Q: What does hybrid DFT (HSE06) give for Pt<sub>6</sub>AlGa (I-42m, no. 121)?
A: The density of states N(E) averaged over approximately E<sub>F</sub> ± 0.4 eV is 0.383 states/eV per atom.

Task: estimate the DFT-PBEsol result for RhCu<sub>5</sub> (C2/m, no. 12) (remark: without LO-TO splitting).
Answer: highest Γ-point phonon frequency 263 cm⁻¹